First-principles data

Within r²SCAN+rVV10, the reaction O-H* + HfCl4 → O-HfCl3* + HCl (first ligand exchange) on hydroxylated monoclinic HfO2 (-111) with terminal OH, bridging OH and H2O densities of 2.3, 2.3 and 2.3 nm⁻² respectively (calculated in a cell of 1.31 square nanometers) (remark: other bonds change too) is found to have a post-reaction bond distance R(Hf-O) of the newly formed bond of 2.05 Å.